According to rigid-ion Morse (force field), orthorhombic O4 Si1 Ti1 (No. 31) has a lowest ω_opt(Γ) (< 0 if imaginary) of -31.71 cm^-1.

According to PET-OMAD-S (machine-learned potential), the rhombohedral C1 In2 S1 (11-20) surface (No. 160) (5.7 Å thin film) has a surface energy σ of 0.91 J/m2.

At the LDA level, the orthorhombic Mn2 Ni1 Pt1 (1 1 0) surface (No. 47) (8.3 Å thin film) (remark: doubtful) shows a D(E) averaged from about 0.2 eV below to about 0.2 eV above EF of 1.298 states/eV per atom.

According to GGA-PBE, rhombohedral Bi1 Pt2 Sb1 Y2 (No. 160) has an a of 4.721 angstrom and a cell length c of 23.17 angstrom.